Computed values

rev-vdW-DF2 run on reaction Zr(CH2)(CH3)Cp2* → Zr(CH3)Cp2* + CH2* on Al-terminated D023-ZrAl3(110) (remark: this method missed its lab check; the barrier may be too low, as DFT didn't follow the whole path) finished: activation energy (Ea) relative to the adsorbed reactant state = 1.19 eV
RPBE//rev-vdW-DF2 run on reaction OH* → H* + O* on Ni-terminated δ-Ni2Si(100) (axes b < a < c) precovered with 13.4 Si per nm², surface cell area 1.05 nm² (remark: the surface itself rearranges; the barrier may be too high, as the path starts above the reactants' lowest state) finished: activation energy (Ea) relative to the adsorbed reactant state = 1.21 eV, Ea of the reverse step, with the products adsorbed apart as the reference = 1.67 eV
RPBE//rev-vdW-DF2 run on the reaction SiHCl3* → SiHCl2* + Cl* on Rh(100) (remark: it probably has a faster way to split; further bonds break past the saddle; the reactant is unbound in this method, so this means little) finished: activation energy (Ea) relative to the adsorbed reactant state = 0.23 eV
optB88-vdW//rev-vdW-DF2 run on surface Co(CO)4 splitting into Co(CO)3 and CO, all adsorbed, on Co/Si-terminated CoSi(100) precovered with 12.8 H per nm², surface cell area 1.17 nm² (remark: the same calculation in rev-vdW-DF2 missed its lab check on clean surfaces' barriers; the layer rearranges into a higher form than its reference, and a lower one may exist; it may split as it lands; further bonds break past the saddle) finished: activation energy (Ea) relative to the adsorbed reactant state = 0.21 eV
r2SCAN+rVV10//rev-vdW-DF2 run on reaction Ti(N(CH3)2)Cl* → TiCl* + N(CH3)2* on Si/Ti-terminated C54-TiSi2(131) (axes a < b < c) (remark: the same calculation in rev-vdW-DF2 missed its lab check; the saddle has no imaginary mode on a rigid slab) finished: activation energy (Ea) relative to the adsorbed reactant state = 1.45 eV
RPBE//rev-vdW-DF2 run on HCl* → Cl* + H* on Al-terminated RuAl(100) with 5.6 Cl/nm² preadsorbed, surface cell area 1.07 nm² (remark: an adsorbed state may be short-lived; the search may have missed a lower arrangement of the layer) finished: activation energy (Ea) relative to the adsorbed reactant state = 0.42 eV
optB88-vdW//rev-vdW-DF2 run on CH3N(CH3)CH2CHNCH2* → CH3N(CH3)CH2CHNCH* + H* on the Al-terminated NiAl(100) surface (remark: the same calculation in rev-vdW-DF2 missed its lab check) finished: activation energy (Ea) relative to the adsorbed reactant state = 0.41 eV
RPBE//rev-vdW-DF2 run on reaction Rh(Cp)* → Rh(cyclo[CCHCHCHCH])* + H* on Al/Rh-terminated RhAl(110) precovered with 4.9 AlCl per nm², surface cell area 1.01 nm² (remark: an adsorbed state may be short-lived) finished: activation energy (Ea) relative to the adsorbed reactant state = 1.95 eV, Ea of the reverse step, with the products adsorbed apart as the reference = 0.84 eV
rev-vdW-DF2 run on the reaction AlFI2* → AlI2* + F* on Al-terminated Ni2Al3(10-11) (remark: this method missed its lab check) finished: activation energy (Ea) relative to the adsorbed reactant state = 0.55 eV, ETS relative to the gas-phase reactant = -2.23 eV
r2SCAN+rVV10//rev-vdW-DF2 run on reaction Pt(MeCp)* → Pt(cyclo[C(CH2)CHCHCHCH])* + H* on Pt(111) (remark: the same calculation in rev-vdW-DF2 missed its lab check; the barrier may be too low, as DFT didn't follow the whole path) finished: activation energy (Ea) relative to the adsorbed reactant state = 0.82 eV
r2SCAN+rVV10//rev-vdW-DF2 run on dissociation of adsorbed cyclo[CH(SiCl2)CHCHCHCH] into adsorbed Cp and adsorbed SiCl2 on Mo/Si-terminated tetragonal MoSi2(110) (remark: the same calculation in rev-vdW-DF2 missed its lab check) finished: activation energy (Ea) relative to the adsorbed reactant state = 1.27 eV
rev-vdW-DF2 run on C–H bond cleavage in adsorbed cyclopentadiene to give adsorbed Cp and H on Si/Ti-terminated Ti5Si3(0001) (remark: this method missed its lab check; the program warned about an electronic state) finished: activation energy (Ea) relative to the adsorbed reactant state = 0.50 eV, ETS relative to the gas-phase reactant = -1.76 eV